With PBE+D3(BJ), we obtain for 2H-SnS2 (P-3m1) (-3.6% uniaxial strain along [1-100]) a strain energy of 10.96 meV atom⁻¹ and an applied uniaxial stress (σ > 0 for tension) of -4.341 GPa.
With rVV10+U, we obtain for BaSrFeBiO6 (F-43m) (remark: not the ground state; doubtful) a D(E) averaged from about 0.2 eV below to about 0.2 eV above E_F of 0.216 states/eV per atom and a spin polarisation near the Fermi level of 27.34 %.
Calculations on B2 RbBr (on the lattice of CsBr) with HSE06 yield a theoretical electronic band gap of 4.9 eV. As measured, unstrained RbBr (rock salt, Fm-3m) has a band gap of 7.2 eV (mostly low-temperature values).
Calculations on cubic CsSnBr3 (+2% uniaxial strain along [110]) with GLLB-SC yield a m_h* (harmonic average over directions) of 0.110 m₀.
With CHGNet 0.3.0 (machine-learned potential), we obtain for tetragonal Pt2Si (+1.5% uniaxial strain along [001]) (remark: without LO-TO splitting) a highest phonon wavenumber at q = 0 (without LO–TO splitting) of 224 cm⁻¹.
With GGA-PBEsol, we obtain for CsCdI2Br (Pmmm) (+2.4% uniaxial strain along [010], other dimensions held) a strain energy of 2.866 meV atom⁻¹ and an applied uniaxial stress (σ > 0 for tension) of 1.061 GPa.
With GGA-PBE, we obtain for an ultrathin sheet of SbNbC2 (remark: doubtful) a VBM depth below vacuum of 5.9 eV.
With GGA-PBEsol, we obtain for K2ClBr (P4/mmm) a configurational energy (C2/m ordering taken as zero) of 4.662 meV atom⁻¹.
Calculations on LaLuAl2O6 (R32) with GGA-PBEsol yield an electron effective mass m* of 1.70 m₀.
Calculations on Sc2O3 (P-3m1) with MACE-MPA-0 (machine-learned potential) yield a heat of formation of -3.6 eV per atom. In the lab, Sc2O3 (cubic, Ia-3) shows a formation enthalpy of -1909 kJ/mol, or -3.957 eV/atom.
With r²SCAN, we obtain for TaMo3As4 (Cmc21) a D(E) averaged from about 0.4 eV below to about 0.4 eV above E_F of 0.538 states/eV per atom.
Calculations on SrCaTa2O6 (P4/mmm) with GGA-PBE yield an elastic tensor component C33 of 380.6 GPa, an elastic tensor component C44 of 36.47 GPa, a Poisson's ratio from the Hill-averaged bulk and shear moduli of 0.337, a longitudinal acoustic velocity (polycrystalline average) of 6.116 km s⁻¹, a transverse acoustic velocity v_T in polycrystalline form of 3.032 km s⁻¹ and a Θ_D (elastic) of 428.7 K.
Calculations on Sr2PtSeO6 (C2/m) with GGA-PBEsol yield a theoretical minimum direct energy gap of 2.194 eV.
With GGA-PBEsol, we obtain for Pb2SeSO6 (Pm) a heat of formation of -1.2 eV per atom.
With LAK, we obtain for Re2SSeTe2 (P3m1) (remark: doubtful: a missing or small moment may come from starting with too little spin, or none) a D(E) averaged from about 0.2 eV below to about 0.2 eV above E_F of 0.847 states/eV per atom.
Calculations on ScInN2 (Pm) (-1.5% uniaxial strain along [100]) with PET-OMat-S (machine-learned potential) yield a strain energy of 2.466 meV atom⁻¹ and an applied uniaxial stress (σ > 0 for tension) of -4.308 GPa.